Calculations on the fluorine interstitial complexed with titanium at the zirconium position in monoclinic ZrO<sub>2</sub> (global-minimum configuration found for each charge state) with HSE (remark: the supercell may bias an open shell's anisotropy; not checked against measurements) yield a transition level above the valence band top at a hydrostatic volume change of -1.5% (-1/-2) of 3.988 eV, a transition level above the valence band top at a hydrostatic volume change of +1.5% (-1/-2) of 3.879 eV, a transition level above the valence band top at -2% biaxial strain in the (001) plane (-1/-2) of 4.141 eV, a transition level above the valence band top at +2% biaxial strain in the (001) plane (-1/-2) of 3.770 eV, a transition level above the valence band top at -1% strain under uniaxial stress along [100] (-1/-2) of 3.980 eV and a transition level above the valence band top at +1% strain under uniaxial stress along [100] (-1/-2) of 3.863 eV.